Computed values

compound & space group & case & functional & surface energy [J/m²] \\
\hline
BeZnGa2As2Te2 & P2221 & (201) surface & r2SCAN & 0.5 \\